DFT results

At the r2SCAN level, interstitial F at the Σ3 (111)[1-10] symmetric tilt grain boundary in diamond-cubic Si (charge +1, one solute atom per 1.16 nm²) (remark: not checked against measurements; no finite-size charge correction) shows a solute binding energy at the most stable site relative to an interstitial site in bulk Si, negative if bound of -0.08 eV.